We ran r²SCAN on the (001) surface of Tb$_{5}$S$_{7}$ (C2/m, No. 12) (top layer S, then Tb) and found that its mean E$_{surf}$ is 0.67 J m⁻² and its azimuthally averaged mean surface stress (tensile > 0) is -0.8 N/m.